Computed values

fluorinated w-ZnO(10-10) (11.9 F/nm²), ligand transfer F* + SiHCl3 → Cl* + SiHFCl2, which hands Cl to a top Zn atom (originally bonded to 4 F and 1 O), 1.34 nm² cell by RPBE//r2SCAN+rVV10 (remark: r2SCAN+rVV10 missed its lab check on barriers; a higher saddle may lie on the way; the saddle covers only a later part of the step; the surface is metastable, as it has a lower form) → activation barrier (from the adsorbed state) 1.53 eV, transition-state energy (relative to the separated reactants) 1.91 eV